DFT results

B8SbAs5P2 (Pm) by DFT-r2SCAN → ρ_calc 4.91 g cm⁻³, energy relative to competing phases 110 meV atom⁻¹, cohesive energy of the solid 4.68 eV per atom